Calculated properties

crystal, space group, case, method, remark, result
alpha-NbO2, I41/a, interstitial Fe, HSE06, this charge state isn't settled, minimum Fe–O interatomic distance in charge state +6 1.96 angstrom; minimum Fe–O interatomic distance in charge state +4 1.90 angstrom; minimum Fe–O interatomic distance in charge state +3 1.98 angstrom; minimum Fe–O interatomic distance in charge state +1 1.98 angstrom; minimum Fe–O interatomic distance in charge state 0 1.99 angstrom
clean AlAs(001)-c(4×4)β surface, -, "reaction HCl(g) → Cl* + H* (dissociative adsorption) at the two atoms of one dimer (bare As and bare As), mid-block dimer, 1.28 nm² cell", rev-vdW-DF2//r2SCAN+rVV10, r2SCAN+rVV10 missed its lab check on barriers, ΔE‡ relative to the adsorbed reactants 0.80 eV; barrier height measured from the separated reactants 0.62 eV; barrier ΔE‡ to the back reaction 0.17 eV; overall Ea (max. rise from any state to a later state) 0.80 eV